Simulation summary

HgSe (mercury(II) selenide) in No. 154, Cd dopant on a Hg site, 1 of 12 replaced
functional: HSE06@PBE
calculated widest gap near the Fermi level: 1.515 eV
calculated gap between filled and empty levels: 1.515 eV
measured: undoped HgSe (F-43m): band gap 0.0 eV (zero-gap material)

TiMo, (010)-oriented film, ~12 Å slab cut parallel to {110} of the cubic parent structure, with Ni occupying the outermost Ti sites
functional: r2SCAN
density of states within about 0.2 eV of the Fermi level: 0.968 states/eV per atom
spin polarisation near the Fermi level: 7.43 %
largest spin moment on one atom: 0.579 μB

AuPS4 in No. 82, (100) slab, t_film = 13.1 Å
functional: PBEsol
electron affinity: 5.0 eV

La2CuAl7 in No. 99, Ba dopant on a La site (next to 16 Al), 10% Ba-doped
functional: r2SCAN
lattice constant a: 4.332 Å
lattice constant c: 10.95 Å
mean distance from the doped site to its 16 nearest neighbours: 3.472 Å
change in volume per atom: 0.925 %